{"compound": "Ti2CO", "space_group": "I41/amd", "method": "r²SCAN", "net spin moment [μ_B/atom]": 0.0}
{"compound": "cubic LaAlO3", "space_group": "Pm-3m", "method": "HSE06 (on a learned potential's structures, which DFT didn't relax again where its forces were small, with any size correction from that potential's own relaxations, and in HSE06's lattice)", "lowest barrier to long-range interstitial H migration with the HSE06 hybrid functional [eV]": 0.262}
{"compound": "LuCoAl", "space_group": "Amm2", "method": "r²SCAN", "incompressibility [GPa]": 99}
{"compound": "Li2CoSi4O10", "space_group": "P212121", "method": "r2SCAN+U", "ΔEf [eV atom⁻¹]": -2.7}
{"compound": "ZnGa8V7O24", "space_group": "P-3m1", "method": "r2SCAN+U", "ρ [g/cc]": 5.47, "decomposition energy ΔEd (compound minus competing phases) [meV atom⁻¹]": 76}
{"compound": "Ca15Cu16CrO32", "space_group": "C2/m", "method": "r2SCAN+U", "ρ [g/cc]": 4.83, "decomposition energy ΔEd (compound minus competing phases) [meV atom⁻¹]": 49, "density of states at the Fermi energy [per eV per atom]": 0.08}
{"compound": "FeAg", "space_group": "P4/mmm", "system": "(101) surface", "method": "r²SCAN", "oxygen adsorption energy calculated with the r²SCAN functional [eV]": -0.755}
{"compound": "UTiC2", "space_group": "R-3m", "system": "spin-paired calculation", "method": "r²SCAN", "ρ [g/cc]": 10.35, "cohesive energy of the solid [eV atom⁻¹]": 6.88, "density of states at the Fermi energy [per eV per atom]": 0.642}
{"compound": "ordered ZnTe0.2S0.8", "space_group": "R3m", "method": "r2SCAN+rVV10", "incompressibility [GPa]": 73}
{"compound": "La3AgGeS7", "space_group": "P63", "system": "(10-10) slab", "method": "r²SCAN", "VBM depth below vacuum [eV]": 5.7}
{"compound": "Ta2Mo2O11", "space_group": "R-3m", "method": "r2SCAN+D4", "area-normalized exfoliation energy [meV Å⁻²]": 28.5}
{"compound": "Ta3Ge", "space_group": "I-4", "method": "r²SCAN", "incompressibility [GPa]": 211}